Calculated properties

SiO₂ (P3₁21, trigonal), low-quartz structure, tension ∥ [10-11], all other σij = 0 by r²SCAN (remark: the indices depend on the axes' setting, which may be turned 180° about c from the usual one) → transverse strain ε_[-12-10] under an applied tensile strain of 12.5% -3.0 %, transverse strain ε_[-12-10] under an applied tensile strain of 15% -3.9 %, transverse strain ε_[-12-10] under an applied tensile strain of 17.5% -4.7 %, transverse strain ε_[-12-10] under an applied tensile strain of 20% -5.4 %, transverse strain ε_[-12-10] under an applied tensile strain of 22.5% -6.1 %, transverse strain ε_[-12-10] under an applied tensile strain of 25% -6.8 %
GeTe (R3m), polar rhombohedral structure, in tension along [10-10], other stresses relaxed by r²SCAN (remark: past the peak, where the crystal may have given way) → transverse strain ε_[-12-10] under an applied tensile strain of 2.5% -0.9 %
Si₃N₄ (P6₃/m, hexagonal), structure type β-Si₃N₄, tensile axis ∥ [10-10], other σij = 0 by r²SCAN → transverse strain ε_[0001] under an applied tensile strain of 15% -0.9 %, transverse strain ε_[0001] under an applied tensile strain of 17.5% -0.9 %, transverse strain ε_[0001] under an applied tensile strain of 20% -0.9 %, transverse strain ε_[0001] under an applied tensile strain of 21.2% -0.9 %, transverse strain ε_[0001] under an applied tensile strain of 21.6% -0.9 %, transverse strain ε_[0001] under an applied tensile strain of 21.9% -0.9 %
NiAl (Pm-3m), under a constant hydrostatic pressure of 8 GPa, in tension along [100], other stresses relaxed, stress and strain counted from the hydrostatic state by r²SCAN (remark: past the first instability in r2SCAN) → transverse strain ε_[010] under an applied tensile strain of 70% -12.7 %
Si (Fd-3m, cubic), ordered alloy formed by replacing 1 out of every 16 Si atoms with Pb, Si₁₅Pb (F-43m), uncharged cell, stretched in the [111] direction with all other strains free to relax by r²SCAN → ε_trans (⊥ load, ⊥ [1-10]) at ε_axial = +1% -0.2 %, ε_trans (⊥ load, ⊥ [1-10]) at ε_axial = +2.5% -0.4 %, ε_trans (⊥ load, ⊥ [1-10]) at ε_axial = +5% -0.8 %, ε_trans (⊥ load, ⊥ [1-10]) at ε_axial = +7.5% -1.1 %, ε_trans (⊥ load, ⊥ [1-10]) at ε_axial = +10% -1.3 %, ε_trans (⊥ load, ⊥ [1-10]) at ε_axial = +12.5% -1.5 %
Rh (Fm-3m, cubic), stretched along [100] with all other stress components relaxed to a constant 4 GPa hydrostatic pressure, stress and strain in excess of their hydrostatic values by r²SCAN (remark: run without spin, though a magnetic state lies lower at the highest stress; past the first instability in r2SCAN) → ε_trans (⊥ load, ⊥ [010]) at ε_axial = +12.5% -3.1 %, ε_trans (⊥ load, ⊥ [010]) at ε_axial = +15% -3.6 %, ε_trans (⊥ load, ⊥ [010]) at ε_axial = +17.5% -4.2 %, ε_trans (⊥ load, ⊥ [010]) at ε_axial = +20% -4.8 %, ε_trans (⊥ load, ⊥ [010]) at ε_axial = +22.5% -5.2 %, ε_trans (⊥ load, ⊥ [010]) at ε_axial = +25% -5.6 %
Al (Fm-3m, cubic), stretched along [100] with all other stress components relaxed to a constant 8 GPa hydrostatic pressure, stress and strain in excess of their hydrostatic values by r²SCAN → ε_trans (⊥ load, ⊥ [010]) at ε_axial = +15% -3.2 %
In (I4/mmm), body-centred tetragonal structure, in tension along [001], other stresses relaxed by r²SCAN (remark: in r2SCAN the structure is unstable, or nearly so, even before it's strained) → transverse strain ε_[100] under an applied tensile strain of 1% -0.4 %, transverse strain ε_[100] under an applied tensile strain of 2.5% -1.0 %, transverse strain ε_[100] under an applied tensile strain of 5% -1.9 %, transverse strain ε_[100] under an applied tensile strain of 7.5% -2.7 %, transverse strain ε_[100] under an applied tensile strain of 10% -3.4 %, transverse strain ε_[100] under an applied tensile strain of 12.5% -4.0 %
AuAl₂ (Fm-3m, cubic), fluorite structure, uniaxial tension along [110], all other stress components relaxed by r²SCAN → ε_trans (⊥ load, ⊥ [001]) at ε_axial = +15% -0.7 %, ε_trans (⊥ load, ⊥ [001]) at ε_axial = +17.5% -1.0 %, ε_trans (⊥ load, ⊥ [001]) at ε_axial = +20% -1.3 %, ε_trans (⊥ load, ⊥ [001]) at ε_axial = +22.5% -1.7 %, ε_trans (⊥ load, ⊥ [001]) at ε_axial = +25% -2.3 %
Pd (Fm-3m, cubic), under uniaxial tension along [110], all other stress components relaxed by r²SCAN (remark: a lower, probably false magnetic state was set aside; run without spin, though a magnetic state lies lower at the highest stress) → ε_trans (⊥ load, ⊥ [001]) at ε_axial = +12.5% 2.2 %
LiTaO3 (R3c), LiNbO3-type structure, in compression along [0001], other stresses relaxed by r²SCAN → transverse strain along [2-1-10] at 0.8% compressive strain 0.3 %, transverse strain along [2-1-10] at 2% compressive strain 0.6 %, transverse strain along [2-1-10] at 4% compressive strain 1.2 %, transverse strain along [2-1-10] at 6% compressive strain 1.9 %, transverse strain along [2-1-10] at 8% compressive strain 2.6 %, transverse strain along [2-1-10] at 10% compressive strain 3.3 %
GaN (P6₃mc, hexagonal), wurtzite-type, uniaxial tension along [0001] superimposed on a constant 4 GPa hydrostatic pressure, other stresses relaxed, stress and strain excluding the hydrostatic preload by r²SCAN → ε_trans (⊥ load, ⊥ [2-1-10]) at ε_axial = +15% -1.5 %, ε_trans (⊥ load, ⊥ [2-1-10]) at ε_axial = +16.2% -1.4 %, ε_trans (⊥ load, ⊥ [2-1-10]) at ε_axial = +17.5% -1.3 %
CoSi₂ (Fm-3m, cubic), fluorite phase, relaxed tensile test along [111], constant confining pressure of 8 GPa, σ and ε referenced to the hydrostatically compressed crystal by r²SCAN (remark: the structure may change to another form before the highest stress) → transverse strain ε_[1-10] under an applied tensile strain of 10% -3.1 %, transverse strain ε_[1-10] under an applied tensile strain of 12.5% -3.7 %, transverse strain ε_[1-10] under an applied tensile strain of 15% -4.2 %, transverse strain ε_[1-10] under an applied tensile strain of 17.5% -4.6 %, transverse strain ε_[1-10] under an applied tensile strain of 20% -5.0 %, transverse strain ε_[1-10] under an applied tensile strain of 22.5% -5.5 %
Ir (Fm-3m, cubic), under uniaxial tension along [111], all other stress components relaxed by r²SCAN → ε_trans (⊥ load, ⊥ [1-10]) at ε_axial = +1% -0.2 %, ε_trans (⊥ load, ⊥ [1-10]) at ε_axial = +2.5% -0.5 %, ε_trans (⊥ load, ⊥ [1-10]) at ε_axial = +5% -0.9 %, ε_trans (⊥ load, ⊥ [1-10]) at ε_axial = +7.5% -1.2 %
Au (Fm-3m, cubic), under uniaxial tension along [111], all other stress components relaxed by r²SCAN (remark: past the first instability in r2SCAN) → ε_trans (⊥ load, ⊥ [1-10]) at ε_axial = +7.5% -2.4 %, ε_trans (⊥ load, ⊥ [1-10]) at ε_axial = +10% -3.0 %, ε_trans (⊥ load, ⊥ [1-10]) at ε_axial = +12.5% -3.5 %, ε_trans (⊥ load, ⊥ [1-10]) at ε_axial = +15% -4.0 %, ε_trans (⊥ load, ⊥ [1-10]) at ε_axial = +16.7% -4.2 %, ε_trans (⊥ load, ⊥ [1-10]) at ε_axial = +17.5% -4.3 %
AlN (P6₃mc, hexagonal), ordered alloy formed by replacing 1 out of every 6 Al atoms with Ga, wurtzite, charge-neutral Al₅GaN₆ supercell, space group P31m, uniaxial tension along [0001], other stress components relaxed by r²SCAN → ε_trans (⊥ load, ⊥ [2-1-10]) at ε_axial = +15% -1.3 %, ε_trans (⊥ load, ⊥ [2-1-10]) at ε_axial = +16.2% -1.2 %, ε_trans (⊥ load, ⊥ [2-1-10]) at ε_axial = +17.5% -0.9 %
TaN (Fm-3m, cubic), under uniaxial tension along [100], all other stress components relaxed by r²SCAN (remark: in r2SCAN the structure is unstable, or nearly so, even before it's strained) → ε_trans (⊥ load, ⊥ [010]) at ε_axial = +12.5% -2.2 %, ε_trans (⊥ load, ⊥ [010]) at ε_axial = +13.8% -2.4 %, ε_trans (⊥ load, ⊥ [010]) at ε_axial = +15% -2.6 %
RuAl (Pm-3m, cubic), stretched along [100] with all other stress components relaxed to a constant 8 GPa hydrostatic pressure, stress and strain in excess of their hydrostatic values by r²SCAN → ε_trans (⊥ load, ⊥ [010]) at ε_axial = +1% -0.3 %, ε_trans (⊥ load, ⊥ [010]) at ε_axial = +2.5% -0.8 %, ε_trans (⊥ load, ⊥ [010]) at ε_axial = +5% -1.5 %, ε_trans (⊥ load, ⊥ [010]) at ε_axial = +7.5% -2.2 %, ε_trans (⊥ load, ⊥ [010]) at ε_axial = +10% -2.9 %, ε_trans (⊥ load, ⊥ [010]) at ε_axial = +12.5% -3.5 %
InP (F-43m), in tension along [111], other stresses relaxed by r²SCAN → transverse strain ε_[1-10] under an applied tensile strain of 1% -0.2 %, transverse strain ε_[1-10] under an applied tensile strain of 2.5% -0.5 %, transverse strain ε_[1-10] under an applied tensile strain of 5% -1.0 %, transverse strain ε_[1-10] under an applied tensile strain of 7.5% -1.4 %, transverse strain ε_[1-10] under an applied tensile strain of 10% -1.7 %, transverse strain ε_[1-10] under an applied tensile strain of 12.5% -1.9 %
WSi₂ (I4/mmm, tetragonal), C11b-type, stress-relaxed [100] tensile test, constant hydrostatic P = 4 GPa, stress and strain referenced to the unstretched crystal at P by r²SCAN (remark: past the first instability in r2SCAN) → ε_trans (⊥ load, ⊥ [010]) at ε_axial = +15% -1.6 %, ε_trans (⊥ load, ⊥ [010]) at ε_axial = +16.2% -1.7 %, ε_trans (⊥ load, ⊥ [010]) at ε_axial = +17.5% -1.6 %
NbN (Fm-3m, cubic), under uniaxial tension along [111], all other stress components relaxed by r²SCAN (remark: in r2SCAN the structure is unstable, or nearly so, even before it's strained) → ε_trans (⊥ load, ⊥ [1-10]) at ε_axial = +45% -8.7 %, ε_trans (⊥ load, ⊥ [1-10]) at ε_axial = +47.5% -8.8 %, ε_trans (⊥ load, ⊥ [1-10]) at ε_axial = +50% -9.0 %, ε_trans (⊥ load, ⊥ [1-10]) at ε_axial = +52.5% -9.1 %, ε_trans (⊥ load, ⊥ [1-10]) at ε_axial = +55% -9.2 %, ε_trans (⊥ load, ⊥ [1-10]) at ε_axial = +57.5% -9.2 %
BN (P6₃/mmc, hexagonal), layered hexagonal structure, in tension along [0001], other stresses relaxed by r2SCAN+rVV10 → ε_trans (⊥ load, ⊥ [2-1-10]) at ε_axial = +1% 0.0 %, ε_trans (⊥ load, ⊥ [2-1-10]) at ε_axial = +2.5% 0.0 %, ε_trans (⊥ load, ⊥ [2-1-10]) at ε_axial = +5% 0.0 %, ε_trans (⊥ load, ⊥ [2-1-10]) at ε_axial = +7.5% 0.0 %, ε_trans (⊥ load, ⊥ [2-1-10]) at ε_axial = +10% 0.0 %, ε_trans (⊥ load, ⊥ [2-1-10]) at ε_axial = +12.5% 0.0 %
Al2O3 (R-3c), corundum-type structure, in tension along [10-1-1], other stresses relaxed by r²SCAN → ε_trans (⊥ load, ⊥ [-12-10]) at ε_axial = +1% -0.2 %, ε_trans (⊥ load, ⊥ [-12-10]) at ε_axial = +2.5% -0.5 %, ε_trans (⊥ load, ⊥ [-12-10]) at ε_axial = +5% -1.0 %, ε_trans (⊥ load, ⊥ [-12-10]) at ε_axial = +7.5% -1.4 %, ε_trans (⊥ load, ⊥ [-12-10]) at ε_axial = +8.8% -1.6 %, ε_trans (⊥ load, ⊥ [-12-10]) at ε_axial = +10% -1.7 %
LiNbO₃ (R3c, rhombohedral), LiNbO₃ prototype, [2-1-10] tensile loading, all other stresses zero by r²SCAN → transverse strain ε_[01-10] under an applied tensile strain of 8.7% -1.0 %, transverse strain ε_[01-10] under an applied tensile strain of 10% -1.1 %, transverse strain ε_[01-10] under an applied tensile strain of 12.5% -1.1 %